Calculated properties

Crystal; Space group; Case; Functional; Result
Sn3CGe2; I-4m2, No. 119; -; r2SCAN+rVV10; ΔE_f 0.4 eV atom⁻¹
Ba3B2As4; P212121, No. 19; -; PBE0@PBE; calculated minimum direct band gap 2.683 eV
TiSiO4 (titanium orthosilicate); Cmmm, No. 65; -; GW (G0W0 from PBE); calculated minimum direct band gap 2.816 eV
Zn3O2S; Imm2, No. 44; under 12 GPa; GGA-PBEsol; average electron effective mass 0.14 mₑ